formula	space group	case	theory	remark	result
Ba1 Cu1 La1 S3	P2_1/m, #11	-	PET-MAD-S 1.6 (machine-learned potential)	-	bulk modulus 50 GPa
C2 Mo1 Ta1	P-6m2, #187	superlattice with 4/4 periodicity	MACE-MPA-0 (machine-learned potential)	-	formation energy -0.15 eV per atom
Ge2 Hf1 O6 Zr1	Pc, #7	superlattice with 2/2 periodicity	PBEsol	-	calculated band gap 3.50 eV
Pd1 Se1 Te1	P-3m1, #164	superlattice with 4/4 periodicity	rVV10	-	density of states within about 0.4 eV of the Fermi level 0.487 states/eV per atom
Co8FeAg	P2/m	1 + 1 superlattice	EAM (force field)	-	shear modulus (Hill average) 50.63 GPa; Young's modulus (Hill average) 137.1 GPa; Poisson's ratio (Hill average) 0.354; longitudinal speed of sound in a polycrystal 5.031 km/s; transverse speed of sound in a polycrystal 2.392 km/s; elastic Debye temperature 350.7 K
Sn2 Ta3 Zr1	Fmm2, #42	-	LDA	-	density of states within about 0.4 eV of the Fermi level 0.705 states/eV per atom
Bi2 Cu1 Fe3 Sb2 Te4	Pm, #6	superlattice with 1/1 periodicity	SevenNet-0 (machine-learned potential)	not the ground state; doubtful: it relaxed to a cell whose proportions differ from the given one's by over 8%	bulk modulus 29 GPa
Ba1 Ga1 Nb1 O6 Sr1	R-3m, #166	superlattice with 2/2 periodicity	r²SCAN	-	formation energy -3.00 eV per atom